Compound, Symmetry, System, Functional, Result, lab value
(210)-oriented Ba₂AuScO₄ surface, P4/mmm, -, DFT (r2SCAN), surface energy σ 1.0 J m-2, -
Ag16BiAl15Se8S24, P1, -, hybrid DFT (HSE06), calculated band gap E_g 2.5 eV, -
(201)-oriented Mg₂Pt₅Ge surface, Pbam, -, the study of adsorption in BEEF-vdW (on RPBE's structures), σ_BEEF-vdW(ΔE_ads(O)) 0.22 eV; BEEF-vdW ensemble spread in ΔE_ads(CO) 0.17 eV; standard deviation of E_ads(O) − E_ads(CO) over the BEEF-vdW ensemble 0.34 eV, -
Ag7PbCr8Hf8S32, Fmm2, (110) surface, DFT (r2SCAN), vacuum work function 4.7 eV, -
ReCd₁₁As₂₄, P2, -, r2SCAN+rVV10, crystal density 6.08 g cm⁻³; energy above the lowest-energy combination of other phases 106 meV per atom; cohesive energy 2.69 eV atom⁻¹; electronic density of states at the Fermi level N(E_F) 0.07 per eV per atom, -
Y₃ScO₆, Ia3̄, -, hybrid DFT (HSE06), calculated direct band gap 5.37 eV; calculated band gap including spin-orbit coupling 5.35 eV, -
BaSnP, P4/nmm, (210) surface, DFT (r2SCAN), vacuum work function 3.2 eV, -
SrPd₃In₂, P6/mmm, -, DFT (r2SCAN), atomic volume 21 Å³ per atom, -
Ti₆₃Fe, Fmm2, -, DFT (r2SCAN), crystal density 4.63 g cm⁻³; energy above the lowest-energy combination of other phases 37 meV per atom; cohesive energy 4.66 eV atom⁻¹; electronic density of states at the Fermi level N(E_F) 0.83 per eV per atom, -
Zn₅TeSe₄, I4̄, -, G₀W₀@r2SCAN (with r2SCAN's spin-orbit coupling added), calculated lowest direct G₀W₀ quasiparticle gap including SOC 2.40 eV; calculated G₀W₀+SOC gap difference E_g(direct) − E_g(fundamental) 0.00 eV, -
CeFe4Al8, I4/mmm, -, DFT (r2SCAN), total magnetic moment per atom 0.0 Bohr magnetons per atom, -
Ge₂TeSe, R3̄m, -, DFT (r2SCAN), atomic volume 24 Å³ per atom, -
caesium pentafluorotellurate(IV), Pnma, (210) facet, r2SCAN+rVV10, surface energy σ 0.2 J m-2, -
clinopyroxene zinc metasilicate, -, -, DFT (r2SCAN), crystal density 4.24 g cm⁻³; energy above the lowest-energy combination of other phases 27 meV per atom; cohesive energy 5.37 eV atom⁻¹, "ZnSiO3 (ilmenite, R-3): density = 5.253 g/cm³ (X-ray density, powder X-ray diffraction)"
HfMnGe, P6̄2m, -, DFT (r2SCAN), atomic volume 17 Å³ per atom, -
(101̄0)-oriented V₂CP MAX phase surface, P6₃/mmc, -, DFT (r2SCAN), surface energy σ 1.9 J m-2, -
La₄BiS₃, I4/mmm, -, r2SCAN+rVV10, elongation of the crystal's equilibrium form 1.16; particle flatness (Wulff model) 1; area fraction of the dominant facet family in the Wulff shape 70 %; mean specific surface energy of the Wulff polyhedron 0.62 J m-2; ΔE_f (5 nm particle) -1.895 eV atom⁻¹; area fraction of {001} facets in the Wulff shape 30 %, -
(100)-oriented Ho₂MgGe₂ surface, P4/mbm, -, DFT (r2SCAN), vacuum work function 3.9 eV, -
Bi₆TiO₈(PO₄)₂, C2, -, r2SCAN+rVV10, particle flatness (Wulff model) 1.059; area fraction of the dominant facet family in the Wulff shape 22 %; mean specific surface energy of the Wulff polyhedron 0.86 J m-2, -
(203̄)-oriented K₄Be₃O₅ surface, C2/c, -, DFT (r2SCAN), surface energy σ 0.6 J m-2, -
Zr4Ta2C5, C2/m, -, DFT (r2SCAN), E_form -0.9 eV atom⁻¹, -
Ti7VO16, Immm, -, r2SCANh, largest atomic magnetic moment 0.80 μ_B; μ_0M_s 0.00 T; FM stabilisation energy against the most favourable competing order -3 meV per magnetic atom, -
Zn8CrTi7N16, P1, -, r2SCANh, E_form -1.0 eV atom⁻¹, -
mercury(I) nitrate, P2₁, -, hybrid DFT (HSE06), calculated band gap E_g 4.3 eV, -